Calculated properties

r²SCAN-D4//PBE0-D3(BJ) run on gas-phase reaction AlMe2(OtBu) → AlMe2(OH) + Me2C=CH2 (remark: not checked against measurements) finished: activation enthalpy at 298 K (one step) = 231.7 kJ/mol
r²SCAN+rVV10//rev-vdW-DF2 run on *CH3C(CH2)CHC(CH2)CH2 + *O → *CH3C(CH)CHC(CH2)CH2 + *OH on Ru(10-15) (remark: not checked against measurements) finished: reaction energy (each species adsorbed separately) = 0.59 eV